Computed values

When Y_Si in elemental silicon (Si) (charge state +1, Y relaxed off-center) is calculated with hybrid DFT (HSE06) (remark: rough, as its electronic state depends on the k-points), the on-site spring constant k_min of yttrium in the most compliant direction is 4.6 eV/Å², the intermediate principal value of the onsite force-constant tensor Φii of the yttrium atom is 7.4 eV/Å² and the on-site force constant of Y along the stiffest direction is 13.1 eV/Å².
We ran DFT-PBEsol on Y_Si in 4H-carborundum (-1 charged defect on a quasi-cubic Si site of the 4H lattice) (remark: from a small supercell, whose images affect the defect strongly) and found that its on-site spring constant k_min of yttrium in the most compliant direction is 18.8 eV/Å², its intermediate principal value of the onsite force-constant tensor Φii of the yttrium atom is 21.6 eV/Å² and its on-site force constant of Y along the stiffest direction is 21.6 eV/Å².